Computed values

| Formula | Space group | System | Method | Calculated bandgap [eV] |
|---|---|---|---|---|
| trigonal Pb2MnZnO2SeS | P3m1, #156 | - | Hartree-Fock | 7.8 |
| tetragonal TiTe3 | P4/mmm, #123 | fixed SnTe3 cell | DFT-LDA | 0.0 |